Calculated properties

crystal & space group & case & method & remark & result \\
\hline
Cu$_{2}$InAlO$_{4}$ & P-3m1, trigonal & - & WC & - & c$_{33}$ 444.7 GPa; c$_{44}$ 18.87 GPa; ν$_{H}$ 0.365; polycrystalline longitudinal sound velocity 6.019 km s⁻¹; transverse wave speed c$_{T}$ in a polycrystalline solid 2.779 km s⁻¹; elastic-constant Debye temperature T$_{D}$ 408.4 K \\
InGaAsBi & P3m1 & - & DFT-PBE & doubtful & density of states within about 0.2 eV of the Fermi energy 0.218 states/eV per atom \\
Ga2Al3As5 & R3m & - & optB88-vdW & - & wavenumber of the lowest-lying optical phonon at the Brillouin zone centre (negative if imaginary) 48.74 cm-1 \\
CuGaSe$_{2}$ & P4/mmm, tetragonal & -1.5% uniaxial strain along [001] & DFT-PBE & - & density of states within about 0.2 eV of the Fermi energy 0.395 states/eV per atom; Fermi velocity averaged over the Fermi surface 7.537 10⁵ m/s \\